r²SCAN+rVV10 gives Mg2CdO3 (P-3m1) a G-modulus of 93 GPa and a Young's modulus of elasticity of 233 GPa. r2SCAN gives FeSi-type ZrSb a magnetization M of 0.00 Bohr magnetons per atom. DD-RSH-CAM with spin-orbit coupling gives lanthanum gallium silicate (La3Ga5SiO14) (P3) a computed E_g of 7.01 eV. Boltzmann equation in r²SCAN+rVV10 predicts that chalcopyrite MgSnAs2 (I-42d) (temperature: 300, grain: 2) has a mean κ_lat at T = 300 K obtained by solving the phonon Boltzmann equation with r2SCAN force constants of 12.99 W m-1 K-1, a lattice thermal conductivity along the least conductive direction at 300 K (BTE, r2SCAN) of 12.78 W m-1 K-1, a ratio of maximum to minimum directional lattice thermal conductivity at 300 K from the Boltzmann transport equation with the r2SCAN functional of 1.05, a mean fractional phonon linewidth at T = 300 K from r²SCAN Boltzmann transport calculations of 0.77 %, a relative coherence contribution to the lattice thermal conductivity at 300 K (BTE, r2SCAN) of 0.94 % and an average lattice thermal conductivity at 300 K for a grain size of 2 nm (BTE, r2SCAN) of 0.626 W m-1 K-1. r²SCAN+rVV10 predicts that mercury zinc selenide (Hg2ZnSe3) (Imm2) (temperature: 300) (remark: without scattering by electrons) has a κ_L along the highest-κ direction at 300 K (r2SCAN, BTE) of 0.86 W m-1 K-1, an isotopically pure average lattice thermal conductivity at 300 K (r2SCAN, BTE) of 0.59 W m-1 K-1, an aa component of the lattice thermal conductivity tensor at 300 K (BTE with r2SCAN force constants) of 0.86 W m-1 K-1, a r2SCAN lattice thermal conductivity κ_L in the b direction at 300 K from the phonon Boltzmann equation of 0.43 W m-1 K-1 and a κ_ph ∥ c (300 K, BTE, r2SCAN) of 0.49 W m-1 K-1. Boltzmann equation in r²SCAN+U+rVV10 predicts that Ni3V2O8 (Cmce) (temperature: 300) (remark: without scattering by spins) has a r2SCAN+U+rVV10 mean lattice thermal conductivity κ_l at 300 K of 13.9 W m-1 K-1, a minimum over directions of the lattice thermal conductivity κ_l at 300 K from Boltzmann transport using r2SCAN with a Hubbard U correction of 11.79 W m-1 K-1 and a r2SCAN+U Boltzmann-transport phonon thermal conductivity anisotropy factor (highest/lowest direction) at T = 300 K of 1.29. r2SCAN predicts that the Sc-Cu-Ga compound Sc3CuGa3 (C2/m) has a density ρ of 5.25 g cm⁻³, an energy relative to competing phases of 11 meV/atom, a cohesive energy of 4.12 eV atom⁻¹ and a total density of states (TDOS) at E_F of 0.63 per eV per atom. r2SCAN gives Cu4ZrTe4 (P-43m) a mean atomic volume of 24.9 Å³/atom. r2SCAN predicts that NdSiBO5 (P3_1) (remark: 4f moments left out) has a magnetization M of 0.00 Bohr magnetons per atom. HSE06, of the electrons alone, at long wavelengths predicts that barium hafnium titanium oxide (Ba8HfTi7O24) (I4mm) has a birefringence δ of 0.086 and a real part of the refractive index of 2.202. G0W0@r²SCAN gives scandium aluminum nitride (ScAl3N4) (Amm2) a G0W0 Fermi surface complexity factor for holes of 2.2, a G0W0 hole effective mass along the lightest direction of 2.25 m₀, a G0W0 hole effective mass along the heaviest direction of 14.6 m₀, an assured p-type complexity factor calculated with G0W0 of 2.1 and an assured m*_DOS,h (G₀W₀) of 6.11 m₀. linear response in r²SCAN predicts that the Sc-Ni-Be compound Sc2Ni3Be (R-3m) (spin-orbit: if heavy) has an electron-phonon coupling constant λ of 0.33. r²SCAN+rVV10 with independent particles and HSE06's gap predicts that scheelite-type hafnium germanate (gap: HSE06, wavelength: 589, thickness: 500) has a difference in optical absorption threshold between polarizations of 0.07 eV, an α(589 nm) of 0.00 per μm, a photovoltaic efficiency limit for an absorber thickness of 500 nm of 0.0 %, an IPA optical dielectric constant of 4.00 and a constringence of 54.7. HSE06 gives copper manganese tantalum selenide (Cu6MnTaSe8) (F-43m) a largest atomic magnetic moment of 3.47 μ_B, a magnetization of 0.00 T and an energy of the lowest non-ferromagnetic order relative to the ferromagnetic state of -39 meV per magnetic atom. HSE06 gives calcium manganese fluoride (CaMn2F6) (P4_2/mnm) a highest zone-centre vibrational wavenumber from HSE06, excluding the LO shift of 459 cm⁻¹, a HSE06 integrated intensity of the strongest infrared band of 713 km/mol per formula unit, a HSE06 total integrated infrared absorption intensity per unit volume of 18.39 km/mol per Å³ and a strongest IR line intensity normalized to the sum of all IR intensities, calculated with HSE06 of 30 %. HSE06 gives thallium yttrium telluride (TlYTe4) (P4/nbm) an aa component of the lattice thermal conductivity tensor at 300 K (phonon Boltzmann equation, DFT-HSE06) of 0.76 W m-1 K-1, a lattice thermal conductivity κ_b at 300 K from HSE06 BTE calculations of 0.76 W m-1 K-1, a κ_L,c (300 K, BTE, HSE06) of 0.22 W m-1 K-1, a phonon mean-free-path at a normalised accumulated thermal conductivity of 0.5 at 300 K (Peierls–Boltzmann equation, HSE06) of 5.8 nm, an average isotopically pure lattice thermal conductivity at 300 K (BTE, HSE06) of 0.59 W m-1 K-1 and a fractional four-phonon scattering rate Γ_4/Γ_tot of heat-carrying phonons at 300 K from the HSE06 Boltzmann transport equation (BTE) of 17.2 %. r2SCAN predicts that NiIr3Si2 (P-4m2) has a minimum Grüneisen parameter of zone-center modes above 50 cm⁻¹ of 1.43, a −∂ln ω/∂ln V of the highest-frequency phonon at Γ of 1.94, a pressure coefficient dν/dP of the highest optical mode at Γ of 3.21 cm⁻¹ per GPa, a highest zone-centre vibrational wavenumber excluding the longitudinal-optical (LO) shift of 411 cm⁻¹, a pressure derivative of the highest Raman-active phonon frequency of 3.21 cm⁻¹ per GPa and a bulk modulus under hydrostatic pressure of 248 GPa. DD-RSH-CAM with spin-orbit coupling predicts that double perovskite strontium aluminum tantalate has a computed DD-RSH-CAM minimum direct gap minus fundamental gap of 0.00 eV. Boltzmann equation in the hybrid HSE06 gives CaAs2O6 (P-31m) (temperature: 300) an average κ_L at 300 K (HSE06, BTE) of 17.96 W m-1 K-1, a lattice thermal conductivity along the least conductive direction at 300 K (BTE, HSE06) of 7.52 W m-1 K-1, a κ_L,max/κ_L,min at 300 K (HSE06, BTE) of 3.08, an average phonon linewidth-to-frequency ratio at 300 K from the Boltzmann transport equation with HSE06 of 0.81 % and a relative coherence contribution to the lattice thermal conductivity at 300 K (BTE, HSE06) of 1.81 %. HSE06 with spin-orbit coupling where it matters, over all directions gives defect chalcopyrite CdAl2Te4 (carriers: electrons) a m_e* of 0.23 m₀. Meep, on r²SCAN gives G-phase MnAl12 a wire grid polarizer contrast ratio at 193 nm of 6.8 dB and a WGP transmittance at 193 nm of 26 %. r²SCAN+U gives CuNi2SeO6 (P1) a computed E_g of 0.66 eV. r²SCAN, for the best-conducting or the mean polarisation predicts that niobium nickel silicide (Nb3NiSi3) (C2/m) (remark: above a zero of ε1 at 1.47 eV that is too damped to count) has a ħω_p of the lowest plasmon (most conductive polarisation or polarisation average) of 20.56 eV. r2SCAN predicts that hafnium titanium nitride (HfTi7N8) (Fm-3m) has a bulk modulus B of 291 GPa.